fluorinated wurtzite ZnO(101̄0) with 11.9 F/nm², reaction Zn(CO)2* + 2 F* → Zn vacancy + ZnF2(CO)2(g) at a top Zn atom (originally bonded to 4 F and 1 O), 1.34 nm² slab cell
functional: ωB97M-V//r²SCAN+rVV10
remark: not checked against measurements; a state may be metastable; the surface is metastable, as it has a lower form
energy required for desorption of the etch product: 3.09 eV

Ti(CH3NCH2)(N(CH3)2)2Cp adsorbed on Al-terminated γ-TiAl(110)
functional: rev-vdW-DF2
remark: this method missed its lab check
formation energy relative to Ti(s), CH₄(g), NH₃(g) and H₂(g): 8.68 eV

zinc-blende SiGe (F4̄3m, No. 216), Pd substitutional on Si, atomically ordered alloy, net magnetization 0 μB/cell (q = 0), 1 μB/cell (q = -1)
functional: HISS
remark: the same atoms are lower as another defect; the spin is unsure; this method missed its lab check
E(0/-) - E_VBM: 0.85 eV
E_CBM - E(0/-): 0.50 eV

gas-phase reaction Zn(CH2tBu)Cl → ZnCl + CH2tBu
functional: ωB97M-V//PBE0-D3(BJ)
remark: this method missed its lab check
DH_298 (bond dissociation enthalpy): 303.4 kJ mol⁻¹
reaction Gibbs free energy at 298 K and 1 bar: 250 kJ mol⁻¹
reaction Gibbs free energy at 500 K and 1 bar: 212 kJ mol⁻¹
reaction Gibbs free energy at 700 K and 1 bar: 174 kJ mol⁻¹

the aqueous cleavage of the Ge-H bond of Ge(SiH3)2F-H (a cluster model of SiGe) by HF, 3 further explicit waters, etchant at 1 mol/L, associative path
functional: ωB97M-V/SMD//B3LYP-D4
remark: this method missed its lab check
electronic energy ΔE of the prereaction complex referenced to the free reactants: -29.6 kJ mol⁻¹
electronic energy change from the isolated reactants to the first TS (germanium–fluorine bond formation and hydrogen transfer): -14.3 kJ mol⁻¹
electronic energy of the intermediate adduct with respect to the isolated reactants: -14.2 kJ mol⁻¹
electronic energy of transition state 2, where the germanium–hydrogen bond breaks and hydrogen is transferred, relative to infinitely separated reactants: 79.9 kJ mol⁻¹
E_elec(PC) rel. to isolated reactants: -37.5 kJ mol⁻¹

θ-CuAl₂(001), Al-terminated: cyclo[CH₂CH₂CHCHCH₂CHCHCH]* → cyclo[CH₂CHCHCHCH₂CHCHCH]* + H*
functional: RPBE//rev-vdW-DF2
forward activation barrier from the adsorbed reactant: 1.27 eV

the reaction Al(CH3)2* + MoF6* → Al(CH3)2F* + MoF5* on Mo(110)
functional: harmonic transition-state theory on optB88-vdW//rev-vdW-DF2
remark: the same calculation in rev-vdW-DF2 missed its lab check on barriers; an adsorbed state has a lower form, perhaps behind a barrier; only an estimate, as no saddle converged
log10 of the forward reaction rate per site in s⁻¹ at unit coverages and 200 °C: 13.0
log10 of the forward reaction rate per site in s⁻¹ at unit coverages and 300 °C: 13.1
log10 of the forward reaction rate per site in s⁻¹ at unit coverages and 400 °C: 13.1

hydroxylated (101) face of α-cristobalite (SiO₂) bearing 4.9 Q³ silanols per nm², etch step (*O)3Si(SH) + HF(g) + H2O(g) → (*O)2SiF(SH) + *OH + H2O(g) (HF breaking the Si-O back bond, with H2O as the proton's relay), A_cell = 1.63 nm²
functional: HSE06-D3(BJ)//r²SCAN+rVV10
remark: not checked against measurements; a better way to the gas may need less
desorption energy of the gas-phase product: 0.50 eV